First-principles data

* ordered inverse spinel zinc orthostannate [P4₁22, No. 91], point defect Siᵢ: r2SCAN with HSE06 band edges (remark: a lower state may be missing; a further charge may be stable) lowest value of q among the stable charge states 3 e
* bare (100) surface of ZrN, ordered monolayer of the phosphonic acid C18H39O3P (R-PO(OH)2 → RPO3H* + ½ H2, R = octadecyl), 4.77 molecules per nm², 1 per cell: r2SCAN+rVV10 on rev-vdW-DF2 geometries (remark: not checked against measurements) average reaction energy per adsorbate (uncoated surface and gas as reference, negative = favourable) -5.57 eV, φ (uncoated substrate) 2.29 eV
* AlN (P63mc) with Se on 6.25% of the N sites (3.0×10²¹ cm⁻³), periodic array of neutral dopants, at the undoped r2SCAN lattice, no spin-orbit coupling: TASK on r2SCAN geometries (remark: not checked against measurements; the structure may be peculiar to so small a cell) theoretical average energy above EV of the second-lowest majority-spin defect band in the gap 3.22 eV, theoretical lower edge of the second-lowest majority-spin in-gap impurity band relative to the valence band maximum 2.71 eV, theoretical upper edge of the second-lowest majority-spin in-gap impurity band relative to the VBM 3.47 eV, occupation fraction of the 2nd-lowest majority-spin gap-state band 100 %, second-lowest majority-spin in-gap impurity-band weight on Se 1 %, share of the second-lowest majority-spin intragap impurity band carried by the host atoms adjacent to the Se dopant 38 %
* amorphous In-Ga-Zn-O (In:Ga:Zn = 2:3:1), Zn atom (bonded to 4 O; 3.43 Å from the defect) at an O vacancy with one H 2.5 Å away (charge -1; as H on metal; the missing O was bonded to 2 Ga and 1 Zn; the metals nearest to the vacant site are Ga at 1.4 Å, Zn at 1.6 Å, Ga at 2.9 Å, Ga at 3.4 Å and Zn at 3.4 Å): LAK on r2SCAN geometries (remark: such values missed their lab check; a learned potential made the glass; metals trap two of the electrons, and in HSE06 such forms are almost never as stable as charge +1; the sign means little, as η is near 1) ⁶⁷Zn quadrupole coupling constant (C_Q) 21.4 MHz
* oxygen vacancy with incorporated hydrogen near the interface between amorphous Al₂O₃ and the amorphous InGaZnO₄ beneath it, 6.6 Å into the amorphous InGaZnO4 from interface 2: DFT-r2SCAN (remark: one site in one model; a lower structure may be missing; the passivant doesn't stay bonded at the defect; includes a wider rearrangement of the stack; its depth differs with its charge; not checked against measurements) E_bind of H (isolated-atom reference, positive = stable against loss of the atom), same charge +2 with and without the atom 1.92 eV
* amorphous In-Zn oxide (In:Zn = 1:1), hydroxyl's O at interstitial H (charge +1): r2SCAN with half a core hole (remark: such values missed their lab check; a learned potential made the glass; some sites aren't minima in HSE06; some sites include a lasting rearrangement of the glass) average O K-edge XAS onset for the 6 atoms with 1 In and 2 Zn nearest neighbors (σ_abs = 0.25 Mb, 1 eV broadening, calibrated against the measured peak of ZnO) 533.54 eV, 4-site average of the K-shell photoabsorption threshold Eth of O in 3-fold Zn coordination (0.25 Mb crossing, 1 eV smearing, calibrated to the experimental ZnO peak position) 533.59 eV, centroid of the O K-edge X-ray absorption spectrum between 528 and 548 eV, broadened by 1 eV, aligned to the experimental peak of ZnO and averaged over 28 sites 539.91 eV, center of gravity of the O K-edge absorption spectrum between 528 and 548 eV (broadened by 1 eV, calibrated against the measured peak of ZnO, lowest of 28 sites) 539.21 eV, max E_centroid across 28 sites for O K-edge XAS (528–548 eV, 1 eV broadening, calibrated on the measured ZnO peak) 540.30 eV, O K-edge NEXAFS centroid variability between sites (1 SD, n = 28) 0.24 eV
* Zn₂SiO₄ glass, reaction Zn-O + H2 → Zn-H + H-O of one molecule with one Zn-O bond, at one 2.07 Å bond picked as typical, with the attacked Zn bonded to 5 O, and the leaving O to 1 Si and 3 Zn at angles of 96°, 117° and 121° to the bond, in the product: r2SCAN+rVV10 (remark: a learned potential made the glass; other bonds change too; reducing the cations instead may be far more favourable) Bader effective charge of the Zn being attacked 1.26 e, QTAIM charge of the leaving O atom -1.50 e, q_Bader(attacking H of the molecule) -0.41 e, net Bader charge on the transferring H 0.65 e
* non-crystalline In-Ga oxide of metal composition In:Ga = 2:1, In atom (with a share of the trapped electrons; neighbours O at 2.20, 2.22, 2.27, 2.30 and 2.44 Å; nearest metal Ga at 2.93 Å; 2.07 Å from the defect) at an O vacancy (charge 0; the missing O was bonded to 1 In and 2 Ga; nearest metals Ga at 1.5 Å, In at 2.1 Å, Ga at 2.1 Å, In at 3.0 Å and In at 3.5 Å): LAK ΔSCF on r2SCAN geometries (remark: not checked against measurements; a learned potential made the glass) indium 3d core-level binding energy minus its mean value in the film without defects 0.11 eV